crystal	space group	method	result
BaZnO2	P3_121	B3LYP	electronic part of the relative permittivity (ε_el) 3.59; lowest zone-center optical phonon frequency 69 cm-1; highest zone-centre vibrational frequency including the LO shift 604 cm-1
Sr2Hf3O8	C2/m	r²SCAN	electronic part of the relative permittivity (ε_el) 3.53; lowest zone-center optical phonon frequency 89 cm-1; highest zone-centre vibrational frequency including the LO shift 662 cm-1
AgAlGeSe4	I-4	r2SCANh	electronic part of the relative permittivity (ε_el) 6.45; lowest zone-center optical phonon frequency 50 cm-1; highest zone-centre vibrational frequency including the LO shift 386 cm-1
BiTiNbO6	P1	HSE	electronic part of the relative permittivity (ε_el) 5.01; lowest zone-center optical phonon frequency 64 cm-1; highest zone-centre vibrational frequency including the LO shift 874 cm-1
ordered Ge0.5Si0.5O2	I-4	r²SCAN	electronic part of the relative permittivity (ε_el) 2.37; lowest zone-center optical phonon frequency 153 cm-1; highest zone-centre vibrational frequency including the LO shift 1116 cm-1
ZrNbO4	C2/m	r2SCANh	electronic part of the relative permittivity (ε_el) 5.34; lowest zone-center optical phonon frequency -102 cm-1; highest zone-centre vibrational frequency including the LO shift 947 cm-1
LiBeAs	F-43m	r2SCANh	electronic part of the relative permittivity (ε_el) 7.83; lowest zone-center optical phonon frequency 385 cm-1; highest zone-centre vibrational frequency including the LO shift 464 cm-1
double perovskite LiLa2NbO6	-	HSE	electronic part of the relative permittivity (ε_el) 4.27; lowest zone-center optical phonon frequency 66 cm-1; highest zone-centre vibrational frequency including the LO shift 732 cm-1
ordered CaTe0.8S0.2	I-4m2	HSEsol	electronic part of the relative permittivity (ε_el) 4.32; lowest zone-center optical phonon frequency 25 cm-1; highest zone-centre vibrational frequency including the LO shift 340 cm-1
LuCu3S3	R-3	r²SCAN	electronic part of the relative permittivity (ε_el) 8.67; lowest zone-center optical phonon frequency 75 cm-1; highest zone-centre vibrational frequency including the LO shift 332 cm-1
Ba2LuSbO6	Fm-3m	r2SCANh	electronic part of the relative permittivity (ε_el) 3.86; lowest zone-center optical phonon frequency 74 cm-1; highest zone-centre vibrational frequency including the LO shift 775 cm-1
BaZr6O13	P-1	r2SCANh	electronic part of the relative permittivity (ε_el) 4.07; lowest zone-center optical phonon frequency 28 cm-1; highest zone-centre vibrational frequency including the LO shift 807 cm-1
Ca2TaMoO6	P2_1/c	HSE06, on the structure from r2SCAN+U	electronic part of the relative permittivity (ε_el) 4.76
V2Te2O9	Fdd2	HSE	electronic part of the relative permittivity (ε_el) 4.31; lowest zone-center optical phonon frequency 29 cm-1; highest zone-centre vibrational frequency including the LO shift 1072 cm-1
ZnIn2SnP4	I-42m	r²SCAN	electronic part of the relative permittivity (ε_el) 10.07
Ba5Nb4O15	P-3m1	HSEsol	electronic part of the relative permittivity (ε_el) 4.45; lowest zone-center optical phonon frequency 69 cm-1; highest zone-centre vibrational frequency including the LO shift 889 cm-1